- intermetallic Ti₂Pd₄Cu₃ in C2/m: r2SCAN unscreened free-electron (Drude) plasma energy 3.36 eV, smallest principal Drude plasma energy ħω_p 2.82 eV, energy of the lowest plasmon mode 9.61 eV, solar absorptance of an opaque sample 42 %, fraction of daylight transmitted by a 10-nm-thick film 18 %, energy width ΔE of the hyperbolic window 0.00 eV
- RbNa₂Si₁₇ (rubidium sodium silicide) in Fd-3m: r2SCAN principal EFG component V_zz at the Rb site 0.00 ×10²¹ V/m², principal EFG component V_zz at the Na site -0.23 ×10²¹ V/m², electric field gradient asymmetry η at the sodium nucleus 0.00, absolute value of the nuclear quadrupole coupling constant of sodium 0.578 MHz, Na NQR frequency ν_NQR (highest line) 0.289 MHz
- CoPa₂SnO₈ (cobalt protactinium tin oxide) in Cmmm: r2SCAN+U hole mass along the b-axis 3.0 m₀, c-axis hole effective mass 13 m₀, hole eff. mass (a direction) 15 m₀
- Cs₂PbCuF₆ (cesium lead copper fluoride) in I4/mmm: r2SCAN+U electron occupation of the 5p subshell per cesium atom 5.9, DOS-weighted average of E − E_VBM over occupied Cs 5p states -6.56 eV, electron occupation of the 6s subshell per lead atom 1.9, DOS-weighted average of E − E_VBM over occupied Pb 6s states -5.34 eV, electron occupation of the 6p subshell per lead atom 0.7, DOS-weighted average of E − E_VBM over occupied Pb 6p states -4.44 eV
- alpha-cesium chloride: r2SCAN+rVV10 average volume of cesium atoms by Bader partitioning 34.7 Å³, average volume of chlorine atoms by Bader partitioning 33.5 Å³
- intermetallic MgVRh in P4/nmm: r2SCAN Fermi-level DOS projected onto V 3d orbitals (per eV per V atom) 0.78, Fermi-level DOS projected onto Rh 4d orbitals (per eV per Rh atom) 0.33
- intermetallic BaAu₂In in P6₃/mmc: r2SCAN unscreened free-electron (Drude) plasma energy 5.25 eV, smallest principal Drude plasma energy ħω_p 2.62 eV, energy of the lowest plasmon mode 8.00 eV, LSPR quality factor −ε′/ε″ (λ = 633 nm) 0.56, solar absorptance of an opaque sample 38 %, fraction of daylight transmitted by a 10-nm-thick film 43 %
- intermetallic RhPt₂Cu in P4/mmm: r2SCAN ħω_p 6.37 eV, RMS Fermi velocity 5.49 ×10⁵ m/s, ρ_0 × λ 7.09 ×10⁻¹⁶ Ω m², minimum plasma frequency 6.22 eV, max. plasma freq. 6.44 eV, best-axis ρλ 7.03 ×10⁻¹⁶ Ω m²
- Eu2PBr in R-3m: r2SCAN+rVV10 principal EFG component V_zz at the Eu site 5.70 ×10²¹ V/m², electric field gradient asymmetry η at the europium nucleus 0.00, absolute value of the nuclear quadrupole coupling constant of europium 125 MHz, Eu NQR frequency ν_NQR (highest line) 37.4 MHz, principal EFG component V_zz at the P site 1.25 ×10²¹ V/m², electric field gradient asymmetry η at the phosphorus nucleus 0.00
- WMo5 in Cmmm: r2SCAN ε′(633 nm) 3.9, imaginary part of the dielectric function at 633 nm 31
- Ag2SbO4 in P4122: r2SCAN shifted to the HSE06 gap theoretical absorption onset relative to the band gap 0.02 eV, direct optical absorption onset E_onset at 10 μm⁻¹ 1.55 eV, ideal PCE at 0.5 μm absorber thickness (direct transitions only) 32.6 %
- Hf5MnSn2 in I4/mcm: r2SCAN electron occupation of the 5d subshell per hafnium atom 3.1, DOS-weighted average of E − E_F over occupied Hf 5d states -1.92 eV, electron occupation of the 3d subshell per manganese atom 5.7, DOS-weighted average of E − E_F over occupied Mn 3d states -2.30 eV, electron occupation of the 5s subshell per tin atom 1.3, DOS-weighted average of E − E_F over occupied Sn 5s states -8.19 eV
- HoNiGe₂ (holmium nickel germanide) in Cmcm: r2SCAN E_form -0.74 eV/atom
- intermetallic Sr₂MgIr in R3m: r2SCAN+rVV10 electron occupation of the 5d subshell per iridium atom 8.9, DOS-weighted average of E − E_F over occupied Ir 5d states -1.83 eV
- Cs2BeO2 in C2/m: r2SCAN mean Bader charge on cesium atoms 0.81 e, mean Bader charge on beryllium atoms 1.72 e, mean Bader charge on oxygen atoms -1.67 e
- intermetallic CaAlSn in Pnma: r2SCAN lightness (L*) 78, color coordinate a* 3, CIE 1976 b* coordinate -5, C* 6